Simulation summary

Compound & Case & Method & Remark & Result \\
\hline
Si substituting for Co at the asymmetric 61.9° grain boundary (1 -5 5)/(-7 -1 1) (Σ17) in fluorite CoSi2 & energetically preferred among the arrangements tried, N$_{antisite}$/A = 1.98 nm⁻² & r2SCAN + Landauer transport & this method missed its lab check on pure metals' clean boundaries; a lower structure may exist; may not be converged & ASR (area-specific resistance) 1.64 fΩ m²; R̄ (incident from (1 $\bar{5}$ 5) grain) 56.9 %; R̄ (incident from ($\bar{7}$ $\bar{1}$ 1) grain) 56.4 %; Landauer G/A 0.3452 ×10¹⁵ S/m² \\
the Σ17 (530)[001] symmetric tilt grain boundary in bcc Nb & - & PBEsol + Landauer transport & the same calculation in r2SCAN missed its lab check & ASR (area-specific resistance) 0.536 fΩ m²; mean electron reflection probability 50.6 %; Landauer G/A 0.9440 ×10¹⁵ S/m² \\
the Σ51 (117)[1-10] symmetric tilt grain boundary in bcc Mo & - & r2SCAN + Landauer transport & this method missed its lab check & ASR (area-specific resistance) 0.690 fΩ m²; mean electron reflection probability 46.0 %; Landauer G/A 0.6675 ×10¹⁵ S/m² \\
the asymmetric 30.0° tilt grain boundary about [0001], (1 -2 1 0)/(1 -1 0 0) in hcp Ru & - & r2SCAN + Landauer transport & this method missed its lab check & ASR (area-specific resistance) 0.883 fΩ m²; R̄ (incident from (1 $\bar{2}$ 1 0) grain) 56.4 %; R̄ (incident from (1 $\bar{1}$ 0 0) grain) 55.3 %; Landauer G/A 0.6326 ×10¹⁵ S/m² \\
the CsCl-type IrAl(110) / Si-terminated fluorite NiSi2(111) junction & listed from the bottom up, strained by up to 1.6%, each crystal's close-packed rows turned from the last one's by 9° & PBEsol + Landauer transport & the same calculation in r2SCAN missed its lab check on sharp joins of pure metals; an idealized interface & ASR (area-specific resistance) 5.46 fΩ m²; mean probability of reflection for electrons arriving from the underlying IrAl 60.7 %; average electron reflection probability on incidence from the upper NiSi$_{2}$ 78.7 %; Landauer G/A 0.1277 ×10¹⁵ S/m² \\
Σ41 (540)[001] symmetric tilt grain boundary in fcc Cu & - & r2SCAN + Landauer transport & this method missed its lab check; a lower structure may exist; may depend on the cell's size & ASR (area-specific resistance) 0.0577 fΩ m²; mean electron reflection probability 6.32 %; Landauer G/A 1.096 ×10¹⁵ S/m² \\
fcc Rh (bottom) / fcc Ir (top) interface on (111) planes & the lowest in energy of 3 small samples, listed from the bottom up, strained by up to 0.6%, close-packed rows parallel, with about 50% of the atoms exchanged at random between the two interfacial planes & PBEsol + Landauer transport & the same calculation in r2SCAN missed its lab check on sharp joins of pure metals; the mixing is imposed, and needn't be stable & ASR (area-specific resistance) 0.0683 fΩ m²; R̄ (incident from bottom Rh) 17.4 %; mean reflection coefficient for electrons arriving from the top Ir layer 7.05 %; Landauer G/A 1.792 ×10¹⁵ S/m² \\
the bcc Ta(110) / fcc Cu(111) junction & the lowest in energy of 3 small samples, listed from the bottom up, matched at 10:14 surface cells, strained by up to 1.6%, each crystal's close-packed rows turned from the last one's by 9°, with about 25% of the atoms exchanged at random between the two interfacial planes & PBEsol + spin-orbit coupling + Landauer transport & the same calculation in r2SCAN missed its lab check on sharp joins of pure metals; the mixing is imposed, and needn't be stable & ASR (area-specific resistance) 1.03 fΩ m²; R̄ (incident from bottom Ta) 67.7 %; mean reflection coefficient for electrons arriving from the top Cu layer 49.2 %; Landauer G/A 0.5666 ×10¹⁵ S/m² \\